Calculated properties

| Crystal | Space group | Method | Result |
|---|---|---|---|
| trigonal ThInRbBr6 | P-31c | HSE | calculated min. direct gap 4.41 eV; calculated E_gap with SO coupling 4.30 eV; calculated min. direct gap (incl. SOC) 4.33 eV |
| Gd3ONTe2 | Pnma | r²SCAN | per-atom electron population of the occupied N(2p) states 4.0; centroid of the occupied N 2p PDOS (E_VBM = 0) -1.88 eV; per-atom electron population of the occupied Te(5s) states 1.7; centroid of the occupied Te 5s PDOS (E_VBM = 0) -10.46 eV; per-atom electron population of the occupied Te(5p) states 4.6; centroid of the occupied Te 5p PDOS (E_VBM = 0) -1.98 eV |
| trigonal Al2Cu3FeHf2 | P3m1 | r²SCAN | per-atom electron population of the occupied Hf(5d) states 3.2; occupied Hf 5d band centre relative to E_F -2.36 eV; per-atom electron population of the occupied Fe(3d) states 6.9; occupied Fe 3d band centre relative to E_F -1.62 eV; per-atom electron population of the occupied Cu(3d) states 9.6; occupied Cu 3d band centre relative to E_F -3.76 eV |
| monoclinic LaCaBa2Se4 | P2/m | r2SCAN+rVV10 | interband ε_2 at 0.5 eV 0.24; interband ε_2 at 0.75 eV 1.7; interband ε_2 at 1 eV 0.59; interband ε_2 at 1.25 eV 0.40; interband ε_2 at 1.5 eV 0.78; interband ε_2 at 2 eV 0.43 |
| tetragonal SnMgTl2Se4 | I-42m | r2SCAN+rVV10 shifted to the HSE06 gap | n_o(589 nm) 3.32; refractive index along the c axis at 589 nm 3.27 |
| orthorhombic Bi2S2BrCl | Pmm2 | r2SCAN+rVV10 | m_e* 0.27 m0 |
| orthorhombic Ga2Y4O9 | Pbcn | r²SCAN | ⟨V_Bader⟩(Y) 12.9 Å³; ⟨V_Bader⟩(Ga) 8.4 Å³; ⟨V_Bader⟩(O) 15.2 Å³ |
| monoclinic C5H4ClIN4O | P21/c | r2SCAN+rVV10 | ΔE_f -0.2 eV/atom |
| monoclinic C12H13N5O5 | P21 | r2SCAN+rVV10 | per-atom electron population of the occupied C(2p) states 2.4; centroid of the occupied C 2p PDOS (E_VBM = 0) -5.49 eV; per-atom electron population of the occupied H(1s) states 0.5; centroid of the occupied H 1s PDOS (E_VBM = 0) -7.18 eV; per-atom electron population of the occupied O(2p) states 4.8; centroid of the occupied O 2p PDOS (E_VBM = 0) -4.27 eV |
| yavapaiite-type BaGe(PO4)2 | C2/m | GW (G₀W₀@r2SCAN) | calculated VBM–CBM gap 8.0 eV |
| Mo5RhIr4 | P4/mmm | r²SCAN | nearest-neighbour bond length d(Mo–Ir) 2.74 Å; shortest Ir–Ir bond length 2.75 Å; shortest Mo–Mo bond length 2.75 Å; shortest Rh–Rh bond length 2.75 Å |
| hexagonal PuTlSe2 | P63/mmc | r2SCAN+rVV10 | atomic volume 30 Å³/atom |
| Li2ZrGeS4 | P2/m | r²SCAN | per-atom electron population of the occupied Zr(4d) states 2.6; per-atom electron population of the occupied Ge(4s) states 1.9; centroid of the occupied Ge 4s PDOS (E_VBM = 0) -6.50 eV; per-atom electron population of the occupied Ge(4p) states 1.8; per-atom electron population of the occupied S(3p) states 4.8; centroid of the occupied S 3p PDOS (E_VBM = 0) -3.49 eV |
| orthorhombic Zn5Zr6Hf | Immm | r²SCAN | hyperbolic bandwidth 0.00 eV; average imaginary part of the interband relative permittivity (800–2500 nm) 46 |
| MgSc8S4 | I4/m | r²SCAN | σ_abs/V for a small spherical nanoparticle in water at λ = 400–700 nm 24 μm²/μm³; σ_abs/V for a small spherical nanoparticle in water at λ = 700–1350 nm 8.5 μm²/μm³ |
| orthorhombic In7Pd5Sr | Imm2 | r²SCAN | N_4d(E_F) of Sr in states/(eV·Sr atom) 0.43; N_4d(E_F) of Pd in states/(eV·Pd atom) 0.31; N_5s(E_F) of In in states/(eV·In atom) 0.066; N_5p(E_F) of In in states/(eV·In atom) 0.42 |
| SrCdTi2O6 | C2/c | r²SCAN | average net Bader charge per Sr atom 1.66 e; average net Bader charge per Cd atom 1.31 e; average net Bader charge per Ti atom 2.27 e; average net Bader charge per O atom -1.25 e |
| orthorhombic Sm3Si2O8Cl | Pnma | r²SCAN | energy separation between the two highest valence bands 0.00 eV |
| orthorhombic Ga4CuPtSr2 | Amm2 | r²SCAN | unscreened plasma frequency 4.39 eV; RMS Fermi velocity 6.13 ×10⁵ m/s; interconnect figure of merit ρλ 16.8 ×10⁻¹⁶ Ω m²; ω_p,min 3.60 eV; ħω_p (max) 5.14 eV; resistivity–mean free path product along the best axis 13.1 ×10⁻¹⁶ Ω m² |
| SrIr2InSn | P4/nmm | r²SCAN | hyperbolic bandwidth 0.00 eV; average imaginary part of the interband relative permittivity (800–2500 nm) 37 |
| Hf5Sn4 | P63/mcm | r²SCAN | ρλ figure of merit along the worst transport axis 31.6 ×10⁻¹⁶ Ω m² |
| monoclinic La4BaTe5 | C2/m | r2SCAN+rVV10 | atomic volume 35 Å³/atom |
| hexagonal PdRh5V3 | P63/mcm | r²SCAN | ρλ figure of merit along the worst transport axis 20.0 ×10⁻¹⁶ Ω m²; transport spin polarisation -2 % |
| rhombohedral Sc2GeAt2 | R-3m | HSE | calculated VBM–CBM gap 0.4 eV |
| tetragonal SnIn4Rh5 | P4/mmm | r²SCAN | N_4d(E_F) of Rh in states/(eV·Rh atom) 0.51; N_5s(E_F) of In in states/(eV·In atom) 0.029; N_5p(E_F) of In in states/(eV·In atom) 0.16; N_5s(E_F) of Sn in states/(eV·Sn atom) 0.10; N_5p(E_F) of Sn in states/(eV·Sn atom) 0.29 |
| orthorhombic SnCuLaSe2S | Cmcm | r²SCAN | nearest-neighbour bond length d(Cu–S) 2.41 Å; nearest-neighbour bond length d(Cu–Se) 2.47 Å; nearest-neighbour bond length d(La–S) 2.89 Å; nearest-neighbour bond length d(Sn–Se) 3.03 Å |
| tetragonal RhSrGe2Si | I4mm | r²SCAN | reflectance (λ = 450 nm) 42 %; reflectance (λ = 550 nm) 52 %; reflectance (λ = 633 nm) 64 %; reflectance (λ = 650 nm) 66 % |
| CrWO4 | P21/c | HSE | calculated VBM–CBM gap 0.0 eV |
| tetragonal In6Ni4Ca | I-42m | r²SCAN | shortest Ni–Ni bond length 2.51 Å; nearest-neighbour bond length d(Ni–In) 2.56 Å; nearest-neighbour bond length d(Ca–In) 3.24 Å |
| AgIn2SbTe2 | Cmc21 | r2SCAN+rVV10 | centroid of the occupied Te 5p PDOS (E_VBM = 0) -3.30 eV |
| trigonal AuCu2Pt3 | P-3m1 | r²SCAN | unscreened Drude plasma energy 6.93 eV; minimum Drude plasma frequency over polarization directions 5.31 eV; −Re(ε)/Im(ε) at a wavelength of 633 nm 0.70; solar absorptance of an opaque sample 28 %; luminous transmittance T_lum for a 10 nm thin film 25 %; hyperbolic bandwidth 0.00 eV |
| orthorhombic LaBa2TlO5 | Cmc21 | r²SCAN | ΔE_f -2.5 eV/atom |